First-principles data

compound  space group  functional  remark  ΔEf [eV atom⁻¹]
Pb2HfTiO6  P4/mmm  revPBE  doubtful: it includes the strain energy of another functional's geometry  -2.33